With r2SCAN+rVV10, we obtain for monoclinic Ga1 Pr3 Te2(10-1) surface [C2/m, No. 12] a surface formation energy of 0.72 J m⁻².

With r2SCAN, we obtain for cubic H6 Mn1 Sc2(111) surface [Fm-3m, No. 225] a surface formation energy of 1.03 J m⁻².

Calculations on tetragonal Al2 Bi1 P1(110) surface [I-42d, No. 122] with r2SCAN yield a surface formation energy of 0.66 J m⁻².

Calculations on monoclinic Cd3 In2 S6(33-1) surface [Cm, No. 8] with r2SCAN+rVV10 yield a surface formation energy of 0.69 J m⁻².

Calculations on rhombohedral Fe1 Mn3 S6(11-23) surface [R-3, No. 148] with r2SCAN (remark: perhaps lowered by a distortion) yield a surface formation energy of 0.38 J m⁻².

Calculations on tetragonal Hf3 Si4 Zr2(110) surface [P41212, No. 92] with r2SCAN yield a surface formation energy of 1.98 J m⁻².

With r2SCAN+rVV10, we obtain for rhombohedral Sc1 Se2 Y1(01-18) surface [R3m, No. 160] a surface formation energy of 1.07 J m⁻².

With r2SCAN+rVV10, we obtain for the (010) surface of Li2ZnGeO4 [Pc] a surface formation energy of 1.04 J m⁻².

Calculations on the (013) surface of NbI2Cl2 [Immm] with r2SCAN+rVV10 yield a surface formation energy of 0.16 J m⁻².

Calculations on the (100) surface of SrVS3 [Cmc21] with r2SCAN yield a surface formation energy of 0.26 J m⁻².

With r2SCAN, we obtain for rhombohedral La6 Mo1 O12(3-1-21) surface [R-3, No. 148] a surface formation energy of 0.65 J m⁻².

Calculations on tetragonal Ba1 Pd2 Sb2(104) surface [P4/nmm, No. 129] with r2SCAN yield a surface formation energy of 0.72 J m⁻².

Calculations on tetragonal Ag1 In2 Sb1 Te2(001) surface [I-4m2, No. 119] with r2SCAN+rVV10 (remark: may be polar) yield a surface formation energy of 0.83 J m⁻².

With r2SCAN, we obtain for spinel CdRh2O4(311) surface a surface formation energy of 1.71 J m⁻².

With r2SCAN+rVV10, we obtain for the (11-20) surface of BaCu2SnS4 [P3121] (remark: may be polar) a surface formation energy of 0.69 J m⁻².

Calculations on monoclinic As1 N3 Sn1(100) surface [P21, No. 4] with r2SCAN yield a surface formation energy of 0.80 J m⁻².

Calculations on molybdenum borosilicide T2 phase(111) surface with r2SCAN yield a surface formation energy of 3.03 J m⁻².

Calculations on the (310) surface of AgCdInS3 [C2221] with r2SCAN yield a surface formation energy of 0.46 J m⁻².

With r2SCAN, we obtain for orthorhombic Be1 Cd3 S4(210) surface [Pmn21, No. 31] a surface formation energy of 0.44 J m⁻².

Calculations on hexagonal Bi2 Mn1 Y6(11-21) surface [P-62m, No. 189] with r2SCAN yield a surface formation energy of 1.02 J m⁻².

Calculations on tetragonal Ca1 Cu2 O2(100) surface [I41/amd, No. 141] with r2SCAN yield a surface formation energy of 0.76 J m⁻².

Calculations on hexagonal Al1 Fe1 Mn1(10-10) surface [P63/mmc, No. 194] with r2SCAN (remark: perhaps lowered by a distortion) yield a surface formation energy of 2.28 J m⁻².

With r2SCAN, we obtain for the (110) surface of Ca2LaGeN [P4/mmm] a surface formation energy of 0.84 J m⁻².

With r2SCAN, we obtain for rhombohedral Cd1 Ga1 Sb1 Te1(01-15) surface [R3m, No. 160] (remark: may be polar) a surface formation energy of 0.48 J m⁻².